Formula & Symmetry & Case & Theory & Remark & Result \\
\hline
rutile TiO2 supercell (8 formula units) containing 1 oxygen vacancy and 2 Y substituting for Ti & - & (110) layer lattice-matched by strain to RuO2, lowest in energy of the arrangements tried, Cm space group & GGA-PBEsol & not checked against measurements; the rutile cell is partly reconstructed; for one orientation of the dopants & strain energy relative to the stress-free cell 66.5 meV per formula unit; mean in-plane stress (positive if tensile) -2.2 GPa; strain imposed on the film's plane through the basal lattice constant (positive if tensile) -5.93 %; strain imposed on the film's plane through lattice constant c (positive if tensile) -0.85 % \\
Yb-doped wurtzite GaN with Yb on 4.17% of cation sites & - & fully relaxed, single Ga46Yb2N48 SQS & r²SCAN+rVV10 & - & density 6.350 g/cm³; effective polar phonon frequency (perpendicular to c) 549 cm-1; effective polar phonon frequency (along c) 522 cm-1 \\
gas-phase dissociative ionization e⁻ + GeH2(NMe3) → GeH2⁺ (as loosely held pieces) + NMe3 + 2 e⁻ & - & - & r²SCAN-D4//ωB97X-D3(BJ) & not checked against measurements & thermochemical threshold energy at 0 K 10.18 eV \\
alpha-quartz SiO2 & P3221 & Ga on Si's site next to interstitial H, net spin 1 μB at charge +1 and 0 μB at charge 0 & HSE06 & from an extrapolated curve; such barriers missed their lab check, and real ones can be far lower & classical capture barrier from the configuration-coordinate curves (hole capture at charge 0) 0.17 eV; Marcus capture barrier (hole capture at charge 0) 0.20 eV \\
non-crystalline In-Ga oxide of metal composition In:Ga = 2:1 & - & O atom (bonded to 3 In and 1 Ga; 3.43 Å from the defect) at interstitial H (charge +1; as a hydroxyl; nearest metals Ga at 2.5 Å, Ga at 2.6 Å, Ga at 2.6 Å, In at 2.8 Å and In at 2.9 Å) & HSE06 on r²SCAN geometries & such values missed their lab check; a learned potential made the glass & quadrupole coupling C_Q of ¹⁷O 1.26 MHz \\
t-zirconia & - & Ga-on-Zr substitution (Ga_Zr) & DD-RSH-CAM & this method missed its lab check & transition level above valence band (+1/-1) 2.14 eV; transition level below conduction band (+1/-1) 4.53 eV; transition level above valence band (-1/-3) 5.99 eV; transition level below conduction band (-1/-3) 0.68 eV \\
anyuiite (Pb2Au) & - & at the r2SCAN equilibrium geometry & GGA-PBEsol & - & mean Fermi velocity 9.69 ×10⁵ m/s \\
gaseous GeCl2(SMe2) & - & name: dichloro(dimethyl sulfide)germanium & ωB97M-V//ωB97X-D3(BJ) & not checked against measurements & vertical ionization energy 8.94 eV; adiabatic ionization energy 8.40 eV; adiabatic electron affinity (the anion is in loosely held pieces) 0.99 eV; anion vertical detachment energy (the anion is in loosely held pieces) 1.92 eV \\
gaseous OsF4 & - & name: osmium tetrafluoride & ωB97X-D3(BJ) & a ground state's spin is unsure & zero-point energy 0.232 eV; lowest harmonic wavenumber 56 cm-1; highest harmonic wavenumber 720 cm-1 \\
substrate-free HfO2 film 6 cation layers thick, cut parallel to the (-111) plane of the monoclinic P21/c crystal & - & bare, doped with 1 Y for Hf and 1 interstitial H per 44 Å² cell, dopants in the outermost cation layer & r²SCAN+rVV10 & this method missed its lab check & segregation energy from the film's middle (negative if favorable) -1.960 eV per Y \\
amorphous InGaZnO4 cooled from the melt at 270 K/ps & - & O atom (neighbours Ga at 1.82 Å (which has 4 O), Zn at 1.88 Å (4 O), Zn at 2.14 Å (4 O), In at 2.26 Å (5 O); 2.81 Å from the defect) at an O vacancy holding two H (charge 0; as two H on metals; the missing O was bonded to 2 In and 1 Ga; nearest metals Ga at 1.8 Å, In at 2.3 Å, Zn at 2.8 Å, In at 2.9 Å and Zn at 3.5 Å) & HSE06 ΔSCF on r²SCAN geometries & not checked against measurements; a learned potential made the glass; includes a lasting rearrangement of the glass & core-level O 1s binding-energy shift (relative to its element's mean in the defect-free film) 0.42 eV \\
H3O⁺-assisted Si–O bond scission of Si(OH)3-OH by aqueous HF & - & associative route in 1 M pre-associated etchant with 3 extra explicit solvent waters & PBE0-D3(BJ)/SMD//B3LYP-D4 & this method missed its lab check; the change with temperature is unreliable & log10 of the Eyring rate per bond in s⁻¹ (80 °C, 1 mol/L of preassociated etchant) 2.1 \\